DFT results

1. tetragonal BaK2GeO4 [I-4]: AM05 electron effective mass 0.45 m_e